Calculated properties

[DFT-PBEsol] cubic Rb3TaTe4 in No. 217, +3.6% biaxial strain in the (001) plane, other dimensions held: electron effective mass = 0.79 m₀
[DFT-r2SCAN] monoclinic Ag3LaGa2O6 in No. 12, -1% uniaxial strain along [100]: electron effective mass = 0.40 m₀
[PBEsol+D3(BJ)] tetragonal LiCd2GaS4 in No. 82, +3% biaxial strain in the (001) plane: electron effective mass = 0.20 m₀
[vdW-DF3-opt1] monoclinic Bi2YS4Cl in No. 12: electron effective mass = 0.24 m₀
[DFT-r2SCAN] cubic barium aluminum niobate in No. 225, -1% biaxial strain in the (111) plane (remark: doubtful: the result may have an error that comes from the set-up or the analysis): electron effective mass = 1.04 m₀
[HSEsol] trigonal GaAl4BSb6 in No. 156 (remark: doubtful: the gap is so narrow that the bands may be inverted): electron effective mass = 0.08 m₀
[DFT-PBEsol] monoclinic Cu2SiS3 in No. 9: electron effective mass = 0.21 m₀
[DFT-PBEsol] In2Ga2Al3P7 in R3m: electron effective mass = 0.38 m₀
[DFT (LDA)] monoclinic zirconium dioxide (remark: doubtful): electron effective mass = 1.58 m₀
[DFT-r2SCAN] monoclinic LaY4AlO9 in No. 8 (remark: doubtful): electron effective mass = 0.91 m₀
[optB88-vdW] gamma-TeO2 in P212121, +4.5% shear strain between [010] and [100]: electron effective mass = 0.72 m₀
[DFT-HSE06] Mg2LuBiO6 in R3: electron effective mass = 0.47 m₀
[DFT-HSE06] tetragonal Cs2Rb2Mg4Sb3As in No. 107: electron effective mass = 0.22 m₀
[rVV10] orthorhombic C6H2Br2N2O in No. 19, at 4 GPa: electron effective mass = 3.32 m₀
[DFT-r2SCAN] hexagonal NaICl2 in No. 194: electron effective mass = 0.60 m₀
[r²SCAN-L] monoclinic C10H4Br4N2 in No. 9, at 4 GPa: electron effective mass = 2.44 m₀
[GLLB-SC] monoclinic GaAl7P2As6 in No. 6, +2% biaxial strain in the (100) plane, other dimensions held: electron effective mass = 0.22 m₀
[DFT-HSE06] tetragonal SiGe in No. 82 (remark: doubtful): electron effective mass = 0.25 m₀
[rev-vdW-DF2] monoclinic Hf2PtS2Se4 in No. 8, -1% uniaxial strain along [001]: electron effective mass = 1.35 m₀
[EV93] tetragonal lanthanum arsenate in No. 141: electron effective mass = 0.83 m₀
[DFT-HSE06] trigonal CdHgZn4O6 in No. 156: electron effective mass = 0.19 m₀
[DFT-r2SCAN] trigonal AlGaN2 in No. 156: electron effective mass = 0.25 m₀
[DFT-PBEsol] monoclinic YSc2AlN4 in No. 12, +2% biaxial strain in the (010) plane, other dimensions held: electron effective mass = 0.28 m₀
[DFT (LDA)] triclinic C20H17N3O3 in No. 1, at 1.5 GPa (remark: doubtful): electron effective mass = 4.10 m₀